Calculated properties

We ran r2SCAN+U on AgCl6CoPu (space group P-31c, no. 163) and found that its mean Bader charge (Ag) is 0.67 e, its mean Bader charge (Co) is 1.28 e, its mean Bader charge (Pu) is 2.07 e and its mean Bader charge (Cl) is -0.67 e.
When beta-AlB4Lu is calculated with r²SCAN, the bulk modulus is 188 GPa.
When delafossite AgO2Yb is calculated with r2SCAN shifted to the HSE06 gap, the refractive index at long wavelengths is 2.00, the electronic permittivity is 4.00, the refractive index at 589 nm is 2.05, the birefringence at long wavelengths is 0.054, the birefringence at 589 nm is 0.064 and the Abbe number is 30.
When CaScY2 (space group R3m, no. 160) is calculated with r²SCAN, the energy of formation is 0.11 eV per atom.
When PtSi2Y2 (space group P4/mbm, no. 127) is calculated with HSE, the computed band gap is 0.00 eV.
When Li3MnSe6Zr2 (space group C2/m, no. 12) is calculated with r²SCAN, the energy of formation is -1.43 eV per atom.
We ran r²SCAN on IrMo2Ni6 (space group Fmmm, no. 69) and found that its states at the Fermi level is 0.96 per eV per atom.
We ran r²SCAN on Pd6BeSb2 (space group P-62m) and found that its mean Bader charge (Pd) is -0.43 e, its mean Bader charge (Be) is 1.48 e and its mean Bader charge (Sb) is 0.54 e.
When Ba6Rh2PtAu (space group R3) is calculated with r²SCAN, the nearest neighbours (Ba–Rh) is 3.00 Å, the nearest neighbours (Ba–Pt) is 3.14 Å and the nearest neighbours (Ba–Au) is 3.29 Å.
We ran r²SCAN on Ir3Ru (space group Pm-3m, no. 221) and found that its mean Bader charge (Ru) is 0.36 e and its mean Bader charge (Ir) is -0.12 e.
When Cu5Pt3 (space group Cmmm, no. 65) is calculated with r²SCAN, the permittivity at 633 nm (ε1) is -8.3 and the permittivity at 633 nm (ε2) is 20.
When O15Pb5Ti2Zr3 (space group R3m, no. 160) is calculated with r²SCAN, the mean Bader basin volume (Pb) is 20.7 Å³, the mean Bader basin volume (Zr) is 10.0 Å³, the mean Bader basin volume (Ti) is 7.1 Å³ and the mean Bader basin volume (O) is 13.2 Å³.
We ran r2SCAN+rVV10 on Cl6Cs2KRu (space group Fm-3m, no. 225) and found that its site moments (Ru) is 0.74 μB.
We ran r2SCAN+U+rVV10 on NaPb2MnCl8 (space group P2/m) and found that its energy of formation is -1.39 eV per atom.
When FeNi5 (space group C2/m, no. 12) is calculated with r²SCAN, the shear modulus is 101 GPa, the Young's modulus is 260 GPa, the Poisson ratio is 0.29, the density is 9.01 g/cm³, the hydrostatic bulk modulus is 211 GPa and the universal anisotropy index is 1.1.
We ran r2SCAN+rVV10 on C6H6CuIN2O (space group P2_1/c, no. 14) and found that its electrons per atom (filled shells, Cu 3d) is 9.8, its band centre from the valence band top (filled shells, Cu 3d) is -1.57 eV, its electrons per atom (filled shells, C 2p) is 2.5, its band centre from the valence band top (filled shells, C 2p) is -6.82 eV, its electrons per atom (filled shells, O 2p) is 4.4 and its band centre from the valence band top (filled shells, O 2p) is -6.43 eV.